Computed values

Within r2SCAN+rVV10, Rb2GaAlS4 in Fddd is found to have a Ga quadrupolar coupling constant C_Q (absolute value) of 7.66 MHz, a highest Ga NQR frequency of 3.87 MHz, an electric field gradient (EFG) V_zz at aluminum nuclei of 0.42 ×10²¹ V/m², an electric field gradient asymmetry η at the aluminum nucleus of 0.67, an Al quadrupolar coupling constant C_Q (absolute value) of 1.49 MHz and a highest Al NQR frequency of 0.416 MHz.

RhNi2MnN in P4/mmm was studied in r2SCAN meta-GGA, where its Ni quadrupolar coupling constant C_Q (absolute value) equals 9.28 MHz, its highest Ni NQR frequency equals 4.94 MHz, its electric field gradient (EFG) V_zz at rhodium nuclei equals -1.02 ×10²¹ V/m², its electric field gradient asymmetry η at the rhodium nucleus equals 0.00, its electric field gradient (EFG) V_zz at nitrogen nuclei equals -2.17 ×10²¹ V/m² and its electric field gradient asymmetry η at the nitrogen nucleus equals 0.00.

ZrAsTe in Immm was studied in r2SCAN meta-GGA, where its As quadrupolar coupling constant C_Q (absolute value) equals 155 MHz, its highest As NQR frequency equals 77.7 MHz, its electric field gradient (EFG) V_zz at tellurium nuclei equals 8.45 ×10²¹ V/m² and its electric field gradient asymmetry η at the tellurium nucleus equals 0.20.

Within r2SCAN meta-GGA, Rb2KMnH6 in Fm-3m is found to have a K quadrupolar coupling constant C_Q (absolute value) of 0.357 MHz, a highest K NQR frequency of 0.178 MHz, an electric field gradient (EFG) V_zz at manganese nuclei of 13.8 ×10²¹ V/m², an electric field gradient asymmetry η at the manganese nucleus of 0.00, a Mn quadrupolar coupling constant C_Q (absolute value) of 110 MHz and a highest Mn NQR frequency of 33.1 MHz.

Al11MgLaO19 in P6_3mc was studied in r2SCAN meta-GGA, where its Mg quadrupolar coupling constant C_Q (absolute value) equals 2.00 MHz and its highest Mg NQR frequency equals 0.599 MHz.

Sc2BaAs2 in I4/mmm was studied in r2SCAN+rVV10, where its Sc quadrupolar coupling constant C_Q (absolute value) equals 10.0 MHz, its highest Sc NQR frequency equals 2.15 MHz, its electric field gradient (EFG) V_zz at arsenic nuclei equals 3.11 ×10²¹ V/m², its electric field gradient asymmetry η at the arsenic nucleus equals 0.00, its As quadrupolar coupling constant C_Q (absolute value) equals 23.4 MHz and its highest As NQR frequency equals 11.7 MHz.

Within r2SCAN meta-GGA, AlV in Pmma is found to have an Al quadrupolar coupling constant C_Q (absolute value) of 4.42 MHz and a highest Al NQR frequency of 1.27 MHz.

Within r2SCAN meta-GGA, ZnCo2Nb in P4/mmm is found to have a Co quadrupolar coupling constant C_Q (absolute value) of 39.8 MHz, a highest Co NQR frequency of 8.33 MHz, an electric field gradient (EFG) V_zz at zinc nuclei of -3.30 ×10²¹ V/m², an electric field gradient asymmetry η at the zinc nucleus of 0.33, a Zn quadrupolar coupling constant C_Q (absolute value) of 9.73 MHz and a highest Zn NQR frequency of 2.86 MHz.

Within r2SCAN meta-GGA, GaZnAu3 in P2_1/m is found to have a Ga quadrupolar coupling constant C_Q (absolute value) of 21.9 MHz and a highest Ga NQR frequency of 12.2 MHz.

Al2AuMn in P4/mmm was studied in r2SCAN meta-GGA, where its Al quadrupolar coupling constant C_Q (absolute value) equals 0.989 MHz and its highest Al NQR frequency equals 0.297 MHz.

V6MnGa in Amm2 was studied in r2SCAN meta-GGA, where its Ga quadrupolar coupling constant C_Q (absolute value) equals 4.12 MHz and its highest Ga NQR frequency equals 2.08 MHz.

Within r2SCAN meta-GGA, ZnPdTi in P6_3/mmc is found to have a Pd quadrupolar coupling constant C_Q (absolute value) of 118 MHz, a highest Pd NQR frequency of 35.5 MHz, an electric field gradient (EFG) V_zz at zinc nuclei of 4.07 ×10²¹ V/m², an electric field gradient asymmetry η at the zinc nucleus of 0.02, a Zn quadrupolar coupling constant C_Q (absolute value) of 12.0 MHz and a highest Zn NQR frequency of 3.60 MHz.